| Compound | Symmetry | Method | Result |
|---|---|---|---|
| hexagonal GeSb₄Te₇ | P3̄m1 | r2SCAN+rVV10 | elastic shear modulus 22.7 GPa; Young's modulus 55.6 GPa |
| AgC₂N₃(101̄0) | P3₁21 | r2SCAN+rVV10 | ionization energy 6.45 eV |